Calculated properties

monoclinic Co1 Ir3 (111) surface in C2/m, No. 12, terminated by Co1 Ir3 over Co1 Ir3
functional: r2SCAN
magnetic moment within the atomic spheres of the uppermost Co atoms: 2.09 μB

m-hafnium(IV) oxide, tantalum–tin defect pair (Ta(Hf)–Sn(Hf))
functional: r2SCAN
remark: some electrons of Sn_Hf–Ta_Hf(-2) may be the host's own
complex binding energy ((Sn(Hf)-Ta(Hf))′′ formed from Sn(Hf)′′ + Ta(Hf)^×, energy cost of separating the pair): 0.19 eV